Calculations on HfCl4 adsorbed on GaN(0001), with H on three in four of the top Ga atoms (coverage 0.95 per nm², intact) with ωB97M-V//r2SCAN+rVV10 (remark: not checked against measurements; the slab has an unscreened polarization field; a bond of the surface opens) yield an adsorption energy, defined as E(adsorbate/surface) − E(surface) − E(free adsorbate) of -2.24 eV. Calculations on Hf(OEt)4 adsorbed on Si(100)-(2×1), with one OH and one H on each dimer, and every OH on the same side of the row (coverage 0.42 per nm², intact) with r2SCAN+rVV10 (remark: not checked against measurements; partly dissociated, with a bond stretched by over 18%; counts from the monomer, though the vapour can be largely dimers; a bond of the surface opens) yield an adsorption energy, defined as E(adsorbate/surface) − E(surface) − E(free adsorbate) of -1.57 eV. With optB88-vdW//rev-vdW-DF2, we obtain for AlCl on Cu(111) (remark: the same calculation in rev-vdW-DF2 missed its lab check) an energy of adsorption (negative = exothermic) of -2.10 eV and an E_f [reference phases: Al(s), HCl(g), H2(g)] of -1.90 eV. Calculations on atomic N adsorbed on chlorinated rutile TiO2(110), with 2.6 terminal Cl and 2.6 bridging Cl per nm² (surface coverage 0.87 /nm²) with HSE06-D3//r2SCAN+rVV10 (remark: not checked against measurements; depends on the slab's thickness; at best metastable, as a reacted form is lower in r2SCAN+rVV10; a bond of the surface opens) yield an adsorption energy, defined as E(adsorbate/surface) − E(surface) − E(free adsorbate) of -1.42 eV and an adsorption energy with respect to 1/2 N2(g) of 3.49 eV. Calculations on H2O adsorbed on the hydroxylated monoclinic HfO2 (-111) surface (2.3 terminal OH/nm² and 2.3 bridging OH/nm²) (not dissociated, surface concentration 0.76E14 cm-2) with ωB97M-V//r2SCAN+rVV10 (remark: not checked against measurements) yield an adsorption energy, defined as E(adsorbate/surface) − E(surface) − E(free adsorbate) of -1.38 eV. With rev-vdW-DF2, we obtain for C2H4 adsorbed on Si-terminated IrSi(011) (axes b < a < c) (remark: this method missed its lab check) an energy of adsorption (negative = exothermic) of -1.16 eV and a ΔE_f [CH4(g)/H2(g) reference] of 1.19 eV. With RPBE//rev-vdW-DF2, we obtain for MoO2I2 adsorbed on Mo(321) (remark: the same calculation in rev-vdW-DF2 missed its lab check) an energy of adsorption (negative = exothermic) of -4.81 eV and a formation energy referenced to solid Mo and gas-phase HI, H2O and H2 of -5.63 eV. Calculations on MeNH2 adsorbed on α-cristobalite SiO2(101) with 2.4 OSiMe3 and 2.4 OH per nm² (not dissociated, surface concentration 0.61E14 cm-2) with RPA+rSE@PBEsol//r2SCAN+rVV10 (remark: not checked against measurements; distant slab atoms move, so it may depend on the cell's size; one of several forms of this termination) yield an adsorption energy, defined as E(adsorbate/surface) − E(surface) − E(free adsorbate) of -0.78 eV. With RPBE//rev-vdW-DF2, we obtain for CH3I adsorbed on TiN(100) exposing both N and Ti atoms (remark: the same calculation in rev-vdW-DF2 missed its lab check) an energy of adsorption (negative = exothermic) of 0.11 eV and a formation energy relative to CH4(g), HI(g) and H2(g) of 0.85 eV. With rev-vdW-DF2//r2SCAN+rVV10, we obtain for clean alpha-phase Al2O3(0001) substrate after Br2 adsorption (not dissociated, surface concentration 0.73E14 cm-2) (remark: not checked against measurements) an adsorption energy, defined as E(adsorbate/surface) − E(surface) − E(free adsorbate) of -0.73 eV. With r2SCAN+rVV10, we obtain for GaMe3 adsorbed on bare rutile SnO2(110) (not dissociated, surface concentration 0.78E14 cm-2) (remark: not checked against measurements; depends on the slab's thickness; at best metastable, as a reacted form is lower in r2SCAN+rVV10) an adsorption energy, defined as E(adsorbate/surface) − E(surface) − E(free adsorbate) of -1.25 eV. Calculations on SiMe2(NMe2)2 adsorbed on bare Co(0001) (not dissociated, surface concentration 1.19E14 cm-2) with vdW-DF2 (remark: the same calculation in r2SCAN+rVV10 missed its lab check) yield an adsorption energy, defined as E(adsorbate/surface) − E(surface) − E(free adsorbate) of -0.61 eV. With RPBE, we obtain for H2S/RuAl(110), clean surface (not dissociated, surface concentration 1.00E14 cm-2) (remark: the same calculation in r2SCAN+rVV10 missed its lab check; at best metastable, as a reacted form is lower in r2SCAN+rVV10) an adsorption energy, defined as E(adsorbate/surface) − E(surface) − E(free adsorbate) of -0.57 eV. With RPBE-D3//r2SCAN+rVV10, we obtain for tricarbonyl(2,3-dimethylbutadiene)ruthenium adsorbed on bare monoclinic WO3(001) (coverage 0.92 per nm², intact) (remark: not checked against measurements) an adsorption energy, defined as E(adsorbate/surface) − E(surface) − E(free adsorbate) of -0.75 eV. Calculations on HBr bound to hydroxylated monoclinic ZrO2(-111), areal density of bridging OH 4.5/nm² (not dissociated, surface concentration 0.75E14 cm-2) with HSE06-D3//r2SCAN+rVV10 (remark: not checked against measurements; at best metastable, as a reacted form is lower in r2SCAN+rVV10) yield an adsorption energy, defined as E(adsorbate/surface) − E(surface) − E(free adsorbate) of -0.49 eV. Calculations on CH3NH2 adsorbed on Si-terminated Mo3Si(110) with optB88-vdW//rev-vdW-DF2 (remark: the same calculation in rev-vdW-DF2 missed its lab check) yield an energy of adsorption (negative = exothermic) of -1.30 eV and a formation energy relative to CH4(g), NH3(g) and H2(g) of -0.27 eV.